First-principles data

* AgSeTl (P4/nmm): DFT-PBEsol (remark: doubtful: the gap is so narrow that the bands may be inverted) direction-averaged hole mass m$_h$ (harmonic mean) 0.608 mₑ
* ordered GaP$_{0.4}$As$_{0.6}$ (Imm2): DFT-r2SCAN direction-averaged hole mass m$_h$ (harmonic mean) 0.198 mₑ
* F$_3$NZn$_3$ (Pm$\bar{3}$m): DFT-PBEsol direction-averaged hole mass m$_h$ (harmonic mean) 0.709 mₑ, Voigt–Reuss–Hill shear modulus 56.29 GPa, E$_{VRH}$ 149.0 GPa, elastic stiffness coefficient c$_{11}$ 220.7 GPa, elastic stiffness coefficient c$_{12}$ 100.3 GPa
* GeNaP (P6$_3$mc): v2-sregTM direction-averaged hole mass m$_h$ (harmonic mean) 0.435 mₑ
* F$_6$HfNa$_2$ (P$\bar{3}$1m): DFT-r2SCAN (remark: doubtful: two programs disagree under PBEsol) direction-averaged hole mass m$_h$ (harmonic mean) 2.699 mₑ
* Au$_2$CaSb$_2$Sr$_3$ (P$\bar{4}$m2): SOGGA direction-averaged hole mass m$_h$ (harmonic mean) 0.088 mₑ, Voigt–Reuss–Hill shear modulus 26.60 GPa, E$_{VRH}$ 66.81 GPa, highest Γ-point phonon frequency of the simulation cell 177.6 cm⁻¹, E$_{mix}$ (ref. Sr$_2$AuSb and Ca$_2$AuSb, both Fm$\bar{3}$m) 7.975 meV per atom, polycrystalline Poisson's ratio ν (Hill average) 0.256
* LiNbO3-type MgO$_3$Ti (R3c): DFT-r2SCAN direction-averaged hole mass m$_h$ (harmonic mean) 1.980 mₑ
* AlInN$_5$Sc$_3$ (I4mm): DFT-r2SCAN direction-averaged hole mass m$_h$ (harmonic mean) 0.379 mₑ
* F$_6$Mg$_2$Sr (P$\bar{3}$1m): r²SCAN+D3(BJ) direction-averaged hole mass m$_h$ (harmonic mean) 5.717 mₑ
* CdZn5STe3Se2 (Cm): DFT-PBEsol direction-averaged hole mass m$_h$ (harmonic mean) 0.241 mₑ, Voigt–Reuss–Hill shear modulus 23.40 GPa, E$_{VRH}$ 61.48 GPa, highest Γ-point phonon frequency of the simulation cell 301.4 cm⁻¹, E$_{mix}$ (ref. CdZn$_5$SSe$_5$ and CdZn$_5$STe$_5$, both Cm) 12.93 meV per atom, polycrystalline Poisson's ratio ν (Hill average) 0.314
* Ga2In2AlN5 (R-3m): DFT-r2SCAN (remark: doubtful) direction-averaged hole mass m$_h$ (harmonic mean) 0.736 mₑ
* Cs$_2$GaI$_5$K$_2$ (C2): SG4 direction-averaged hole mass m$_h$ (harmonic mean) 1.576 mₑ
* Al$_3$Cu$_3$S$_5$Se (P31m): DFT-HSE06 direction-averaged hole mass m$_h$ (harmonic mean) 0.523 mₑ, E$_{mix}$ (ref. CuAlSe$_2$ and CuAlS$_2$, both P3m1) 13.99 meV per atom
* ordered ZnS$_{0.25}$Te$_{0.75}$ (Cm): r²SCAN+SOC direction-averaged hole mass m$_h$ (harmonic mean) 0.222 mₑ
* Ga$_2$SeTe$_2$ (I4$_1$md): DFT-PBEsol direction-averaged hole mass m$_h$ (harmonic mean) 0.267 mₑ, highest Γ-point phonon frequency of the simulation cell 273.4 cm⁻¹
* CaAuO2 (C2/m): DFT-PBEsol direction-averaged hole mass m$_h$ (harmonic mean) 0.598 mₑ, Voigt–Reuss–Hill shear modulus 39.41 GPa, E$_{VRH}$ 104.9 GPa, polycrystalline Poisson's ratio ν (Hill average) 0.331, polycrystalline longitudinal sound velocity 4.390 km s⁻¹
* SnSr$_4$Te$_5$ (I4/mmm): r²SCAN+SOC direction-averaged hole mass m$_h$ (harmonic mean) 0.140 mₑ
* H$_6$IrPbRb (P3m1): DFT (LDA) direction-averaged hole mass m$_h$ (harmonic mean) 1.558 mₑ
* CsKLi$_2$S$_2$ (P4mm): TASK direction-averaged hole mass m$_h$ (harmonic mean) 1.316 mₑ
* Be2Zn2Te3S (Cm): DFT-PBEsol direction-averaged hole mass m$_h$ (harmonic mean) 0.294 mₑ, Voigt–Reuss–Hill shear modulus 33.00 GPa, E$_{VRH}$ 83.66 GPa, highest Γ-point phonon frequency of the simulation cell 543.9 cm⁻¹, E$_{mix}$ (ref. BeZnS$_2$ and BeZnTe$_2$, both Cm) 56.82 meV per atom, polycrystalline Poisson's ratio ν (Hill average) 0.268
* BaSrPF (P4/nmm): DFT-r2SCAN direction-averaged hole mass m$_h$ (harmonic mean) 1.309 mₑ
* GaO$_4$ScZn (Imma): DFT-PBEsol direction-averaged hole mass m$_h$ (harmonic mean) 1.315 mₑ, Voigt–Reuss–Hill shear modulus 73.24 GPa, E$_{VRH}$ 192.1 GPa, polycrystalline Poisson's ratio ν (Hill average) 0.312, polycrystalline longitudinal sound velocity 7.149 km s⁻¹
* C$_4$Si$_3$Zr (Amm2): DFT-r2SCAN direction-averaged hole mass m$_h$ (harmonic mean) 1.263 mₑ
* Cs3K2LiSb2 (R-3m): DFT-PBEsol direction-averaged hole mass m$_h$ (harmonic mean) 1.301 mₑ, Voigt–Reuss–Hill shear modulus 7.08 GPa, E$_{VRH}$ 17.94 GPa, elastic stiffness coefficient c$_{11}$ 27.41 GPa, elastic stiffness coefficient c$_{12}$ 8.87 GPa